First-principles data

When orthorhombic CaPbPI (space group Pmm2) is calculated with PBE+D3(BJ), the lowest zone-centre optic mode frequency (negative when imaginary) is -33.81 cm⁻¹. We ran GGA-PBE on RbSrLaWO6 (space group F-43m) and found that its lowest zone-centre optic mode frequency (negative when imaginary) is -156.5 cm⁻¹, its orientationally averaged electronic relative permittivity ε_r,∞ is 4.589, its orientationally averaged refractive index in the long-wavelength limit is 2.142 and its n_e − n_o is 0.000. When hexagonal Li3Bi (trilithium bismuthide) (space group P63/mmc) (+2.4% [11-20] uniaxial strain, lateral dimensions fixed) is calculated with PET-OMat-S (machine-learned potential), the lowest zone-centre optic mode frequency (negative when imaginary) is 36.12 cm⁻¹. We ran DFT-LDA on hexagonal WS2 (tungsten(IV) sulfide) (space group P63/mmc) (+1% isotropic strain within the (0001) plane) and found that its lowest zone-centre optic mode frequency (negative when imaginary) is 30.72 cm⁻¹.